{"formula": "NaNbSe2", "sg": "P63/mmc, No. 194", "case": "hole transport", "xc": "r2SCAN with spin–orbit coupling", "remark": "The undoped crystal's own electrons and holes change the coefficient by 10 μV/K or more up to 10¹⁸ per cm³ at 600 K and up to 10¹⁹ at 900 K, and the second set's often at heavier doping and lower temperature too. Those values hang on the gap, and on giving electrons and holes the same relaxation time. r2SCAN usually makes a gap too narrow. HSE06 gives these bands a gap of 0.97 eV", "maximum PF/τ at 600 K [×10¹⁰ W/(m K² s)]": 24}
{"formula": "Sr6Y2Al4O15", "sg": "C2, No. 5", "case": "hole transport", "xc": "HSE06 with spin–orbit coupling", "remark": "The holes are so heavy that they may hop rather than move in bands, which the calculation assumes", "maximum PF/τ at room temperature [×10¹⁰ W/(m K² s)]": 5.0, "maximum PF/τ at 600 K [×10¹⁰ W/(m K² s)]": 6.1, "maximum PF/τ at 900 K [×10¹⁰ W/(m K² s)]": 6.5}
{"formula": "Ba2Si3O8", "sg": "P21", "case": "holes", "xc": "HSE06 with spin–orbit coupling", "remark": "The holes are so heavy that they may hop rather than move in bands, which the calculation assumes", "maximum PF/τ at room temperature [×10¹⁰ W/(m K² s)]": 1.3, "maximum PF/τ at 600 K [×10¹⁰ W/(m K² s)]": 1.2, "maximum PF/τ at 900 K [×10¹⁰ W/(m K² s)]": 1.2}
{"formula": "LaAgSb2", "sg": "P4/nmm, No. 129", "case": "electrons as charge carriers", "xc": "r2SCAN with spin–orbit coupling", "remark": "The undoped crystal's own electrons and holes change the coefficient by 10 μV/K or more up to 10²¹ per cm³ at 300 K, up to 10²¹ at 600 K and up to 10²¹ at 900 K, and the second set's often at heavier doping and lower temperature too. Those values, of which some even have their sign reversed, hang on the overlap, and on giving electrons and holes the same relaxation time. r2SCAN can close a real gap", "maximum PF/τ at room temperature [×10¹⁰ W/(m K² s)]": 12, "maximum PF/τ at 600 K [×10¹⁰ W/(m K² s)]": 27, "maximum PF/τ at 900 K [×10¹⁰ W/(m K² s)]": 29}
{"formula": "HgZn3O4", "sg": "Pmn21", "case": "holes", "xc": "HSE06 with spin–orbit coupling", "maximum PF/τ at room temperature [×10¹⁰ W/(m K² s)]": 10, "maximum PF/τ at 600 K [×10¹⁰ W/(m K² s)]": 31, "maximum PF/τ at 900 K [×10¹⁰ W/(m K² s)]": 47}
{"formula": "TiSnF6", "sg": "C2/c, No. 15", "case": "hole transport", "xc": "HSE06 with spin–orbit coupling", "maximum PF/τ at 600 K [×10¹⁰ W/(m K² s)]": 24, "maximum PF/τ at 900 K [×10¹⁰ W/(m K² s)]": 26}
{"formula": "BaAl4S7", "sg": "Pmn21", "case": "electrons", "xc": "r2SCAN with spin–orbit coupling", "maximum PF/τ at room temperature [×10¹⁰ W/(m K² s)]": 7.4}
{"formula": "CdIn4As4S", "sg": "R3m, No. 160", "case": "hole transport", "xc": "HSE06 with spin–orbit coupling", "maximum PF/τ at 900 K [×10¹⁰ W/(m K² s)]": 20}
{"formula": "antiperovskite Sm3AlC", "case": "electrons as charge carriers", "xc": "DFT-HSE06", "maximum PF/τ at room temperature [×10¹⁰ W/(m K² s)]": 8.5, "maximum PF/τ at 600 K [×10¹⁰ W/(m K² s)]": 19, "maximum PF/τ at 900 K [×10¹⁰ W/(m K² s)]": 23}
{"formula": "CsLiF2", "sg": "C2/c, No. 15", "case": "hole transport", "xc": "HSE06 with spin–orbit coupling", "remark": "The holes are so heavy that they may hop rather than move in bands, which the calculation assumes", "maximum PF/τ at room temperature [×10¹⁰ W/(m K² s)]": 15, "maximum PF/τ at 600 K [×10¹⁰ W/(m K² s)]": 16, "maximum PF/τ at 900 K [×10¹⁰ W/(m K² s)]": 16}
{"formula": "GeSi3O8", "sg": "P3221, No. 154", "case": "hole transport", "xc": "HSE06 with spin–orbit coupling", "remark": "The holes are so heavy that they may hop rather than move in bands, which the calculation assumes", "maximum PF/τ at room temperature [×10¹⁰ W/(m K² s)]": 9.5}
{"formula": "RbLu(SO4)2", "sg": "P2/c", "case": "holes", "xc": "r2SCAN with spin–orbit coupling", "remark": "The holes are so heavy that they may hop rather than move in bands, which the calculation assumes", "maximum PF/τ at 600 K [×10¹⁰ W/(m K² s)]": 6.2, "maximum PF/τ at 900 K [×10¹⁰ W/(m K² s)]": 5.9}
{"formula": "orthorhombic ferrous disulfide", "case": "electrons as charge carriers", "xc": "HSE06 with spin–orbit coupling", "maximum PF/τ at 600 K [×10¹⁰ W/(m K² s)]": 23, "maximum PF/τ at 900 K [×10¹⁰ W/(m K² s)]": 52}
{"formula": "Ca2NI", "sg": "P63/mmc, No. 194", "case": "hole transport", "xc": "HSE06 with spin–orbit coupling", "maximum PF/τ at room temperature [×10¹⁰ W/(m K² s)]": 7.3, "maximum PF/τ at 600 K [×10¹⁰ W/(m K² s)]": 17}
{"formula": "Bi4SnS7", "sg": "P-3m1", "case": "electrons", "xc": "r2SCAN with spin–orbit coupling", "remark": "The undoped crystal's own electrons and holes change the coefficient by 10 μV/K or more up to 10¹⁸ per cm³ at 300 K, up to 10¹⁹ at 600 K and up to 10¹⁹ at 900 K, and the second set's often at heavier doping and lower temperature too. Those values hang on the gap, and on giving electrons and holes the same relaxation time. r2SCAN usually makes a gap too narrow. HSE06 gives these bands a gap of 0.50 eV", "maximum PF/τ at room temperature [×10¹⁰ W/(m K² s)]": 2.4, "maximum PF/τ at 600 K [×10¹⁰ W/(m K² s)]": 4.4, "maximum PF/τ at 900 K [×10¹⁰ W/(m K² s)]": 7.4}
{"formula": "RbSnIO6", "sg": "P6322, No. 182", "case": "hole transport", "xc": "r2SCAN with spin–orbit coupling", "remark": "The holes are so heavy that they may hop rather than move in bands, which the calculation assumes", "maximum PF/τ at room temperature [×10¹⁰ W/(m K² s)]": 5.6, "maximum PF/τ at 600 K [×10¹⁰ W/(m K² s)]": 5.1, "maximum PF/τ at 900 K [×10¹⁰ W/(m K² s)]": 4.4}
{"formula": "BaCa2In6O12", "sg": "P-6, No. 174", "case": "hole transport", "xc": "r2SCAN with spin–orbit coupling", "remark": "The holes are so heavy that they may hop rather than move in bands, which the calculation assumes", "maximum PF/τ at room temperature [×10¹⁰ W/(m K² s)]": 15, "maximum PF/τ at 600 K [×10¹⁰ W/(m K² s)]": 18}
{"formula": "Rh2O3(II)-type gallium sesquioxide", "case": "hole transport", "xc": "HSE06 with spin–orbit coupling", "maximum PF/τ at room temperature [×10¹⁰ W/(m K² s)]": 41, "maximum PF/τ at 600 K [×10¹⁰ W/(m K² s)]": 51, "maximum PF/τ at 900 K [×10¹⁰ W/(m K² s)]": 51}
{"formula": "Ba3SrSb2O9", "sg": "P-1", "case": "holes", "xc": "r2SCAN with spin–orbit coupling", "remark": "The holes are so heavy that they may hop rather than move in bands, which the calculation assumes", "maximum PF/τ at 600 K [×10¹⁰ W/(m K² s)]": 5.3, "maximum PF/τ at 900 K [×10¹⁰ W/(m K² s)]": 6.2}
{"formula": "δ-GeS2", "sg": "I41/acd", "case": "holes", "xc": "r2SCAN with spin–orbit coupling", "maximum PF/τ at 900 K [×10¹⁰ W/(m K² s)]": 11}
{"formula": "Sr6TiO8", "sg": "Fm-3m, No. 225", "case": "electrons as charge carriers", "xc": "HSE06 with spin–orbit coupling", "highest power factor normalised by the relaxation time at room temperature with a Seebeck coefficient of magnitude no less than 100 microvolts per K [×10¹⁰ W/(m K² s)]": 2.9}
{"formula": "Mg2GeO4", "sg": "Pnma", "case": "holes", "xc": "HSE06 with spin–orbit coupling", "maximum PF/τ at 900 K [×10¹⁰ W/(m K² s)]": 33}
{"formula": "Li8Pb3", "sg": "R-3m, No. 166", "case": "hole transport", "xc": "HSE06 with spin–orbit coupling", "maximum PF/τ at room temperature [×10¹⁰ W/(m K² s)]": 0.21, "maximum PF/τ at 600 K [×10¹⁰ W/(m K² s)]": 0.40}
{"formula": "lutetium disilicate", "sg": "C2/m, No. 12", "case": "hole transport", "xc": "HSE06 with spin–orbit coupling", "maximum PF/τ at room temperature [×10¹⁰ W/(m K² s)]": 13, "maximum PF/τ at 600 K [×10¹⁰ W/(m K² s)]": 24, "maximum PF/τ at 900 K [×10¹⁰ W/(m K² s)]": 28}
{"formula": "Ba8Bi4OF2", "sg": "I4/mmm, No. 139", "case": "hole transport", "xc": "HSE06 with spin–orbit coupling", "maximum PF/τ at room temperature [×10¹⁰ W/(m K² s)]": 3.2, "maximum PF/τ at 600 K [×10¹⁰ W/(m K² s)]": 7.9, "maximum PF/τ at 900 K [×10¹⁰ W/(m K² s)]": 11}
{"formula": "orthorhombic Y2TiO5", "sg": "Pnma, No. 62", "case": "hole transport", "xc": "HSE06 with spin–orbit coupling", "maximum PF/τ at 900 K [×10¹⁰ W/(m K² s)]": 26}
{"formula": "Mg5Te4Se", "sg": "P3m1, No. 156", "case": "hole transport", "xc": "HSE06 with spin–orbit coupling", "maximum PF/τ at room temperature [×10¹⁰ W/(m K² s)]": 3.5, "maximum PF/τ at 600 K [×10¹⁰ W/(m K² s)]": 11, "maximum PF/τ at 900 K [×10¹⁰ W/(m K² s)]": 22}
{"formula": "hexagonal yttrium indate", "sg": "P63cm, No. 185", "case": "hole transport", "xc": "r2SCAN with spin–orbit coupling", "maximum PF/τ at 600 K [×10¹⁰ W/(m K² s)]": 40, "maximum PF/τ at 900 K [×10¹⁰ W/(m K² s)]": 42}
{"formula": "Mg3PtO2(BO3)2", "sg": "C2/m, No. 12", "case": "hole transport", "xc": "HSE06 with spin–orbit coupling", "maximum PF/τ at room temperature [×10¹⁰ W/(m K² s)]": 21, "maximum PF/τ at 600 K [×10¹⁰ W/(m K² s)]": 29, "maximum PF/τ at 900 K [×10¹⁰ W/(m K² s)]": 31}
{"formula": "LiY(CN2)2", "sg": "Pbcn, No. 60", "case": "hole transport", "xc": "r2SCAN with spin–orbit coupling", "maximum PF/τ at 600 K [×10¹⁰ W/(m K² s)]": 28}
{"formula": "K2Sn2S5", "sg": "C2/c", "case": "holes", "xc": "r2SCAN with spin–orbit coupling", "maximum PF/τ at 600 K [×10¹⁰ W/(m K² s)]": 19}
{"formula": "K4Be3O5", "sg": "C2/c", "case": "holes", "xc": "HSE06 with spin–orbit coupling", "remark": "The holes are so heavy that they may hop rather than move in bands, which the calculation assumes", "maximum PF/τ at 600 K [×10¹⁰ W/(m K² s)]": 8.6, "maximum PF/τ at 900 K [×10¹⁰ W/(m K² s)]": 10}